Calculated properties

[RPBE on rescaled r2SCAN geometries] ruthenium aluminide (No. 221), self-supporting film (orientation (110), thickness 2.95 nm), slab of 14 atomic layers, ordered N adlayer (7.9 atoms/nm²) on the top surface, 300 K, transport along [001] (remark: not checked against measurements; functionals differ widely on its moments): ballistic conductance per unit width = 40.9 G₀/nm, Sharvin conductance per unit area = 1.06 ×10¹⁵ S/m², (G_bal/A)/(G_bal/A)_bulk = 0.855, conductivity ratio σ/σ_bulk assuming equal, constant relaxation times = 0.632, ballistic conductance normalised by that of the bare film for the same transport direction = 0.906